Computed values

- Si–O bond cleavage in SiF3-OAs(OH)2 (a cluster model of As-doped oxide) by OH⁻ in aqueous solution, associative attack at 1 molar etchant, with 3 more water molecules included explicitly: ωB97M-V/C-PCM//B3LYP-D4 (remark: this method missed its lab check) ΔG of the reactant complex vs. separated reactants (25 °C) -33.8 kJ/mol, Gibbs free energy of the first transition state (Si-O bond formation and H transfer) relative to the separated reactants at 25 °C -19.9 kJ/mol, relative Gibbs energy of intermediate 1 (adduct, 25 °C, separated reactants = 0) -93.9 kJ/mol, free energy of the second transition state (formation of the Si–O bond) relative to the isolated reactants at 25 °C -53.2 kJ/mol, ΔG(separated reactants → adduct Int2) at 25 °C -59.0 kJ/mol, ΔG(separated reactants → TS3) at 25 °C with 3 H transfers in TS3 -22.0 kJ/mol
- Nb4N3 (I4/mmm), Ru migration by the vacancy mechanism, on Nb's site, paired with a vacancy of Nb: PBEsol on r²SCAN geometries (remark: the same calculation in r2SCAN missed its lab check) extrinsic diffusion activation energy (fixed vacancy concentration) 3.10 eV
- AgHf2 (I4/mmm), at the r2SCAN equilibrium geometry: r²SCAN with spin–orbit coupling ⟨v_F⟩ 5.46 ×10⁵ m/s
- rutile TiO2 (P42/mnm), Li_i: hybrid DFT (HSE06) r_min(Li–O), charge state q = +1 1.78 Å, r_min(Li–O), charge state q = 0 1.78 Å